DFT results

amorphous InGaZnO4 generated with a cooling rate of 3 K/ps, O atom (bonded to 1 In, 1 Ga and 1 Zn; 3.84 Å from the defect) at an O vacancy holding two H (charge +2; as one H on metal and a hydroxyl; the missing O was bonded to 1 In, 1 Ga and 1 Zn; nearest metals In at 2.0 Å, Ga at 2.0 Å, Zn at 2.5 Å, Zn at 2.9 Å and Ga at 2.9 Å)
functional: LAK on r2SCAN geometries
remark: such values missed their lab check; a learned potential made the glass
quadrupole coupling C_Q of ¹⁷O: 3.67 MHz